Formula & System & Theory & Remark & ¹¹⁵In nuclear quadrupole coupling constant (C_Q) [MHz] & η$_{Q}$ \\
\hline
reduced-density amorphous InGaZnO$_{4}$ (ρ = 5.53 g cm⁻³) & In atom (with a share of the trapped electrons; neighbours O at 2.09, 2.23, 2.31 and 2.42 Å; nearest metal Zn at 2.79 Å; 1.69 Å from the defect) at an O vacancy holding one H (charge -1; as H on metal; the missing O was bonded to 2 In and 1 Zn; nearest metals Zn at 1.7 Å, In at 1.7 Å, In at 2.3 Å, Zn at 3.2 Å and In at 3.3 Å) & LAK on r2SCAN geometries & such values missed their lab check, which had only other elements; a learned potential made the glass; metals trap two of the electrons, and in HSE06 such forms are almost never as stable as charge +1 & -240 & 0.60 \\